Computed values

* wurtzite magnesium telluride: r²SCAN+rVV10 relative total energy ΔE of the NaCl-type polymorph 36 meV/atom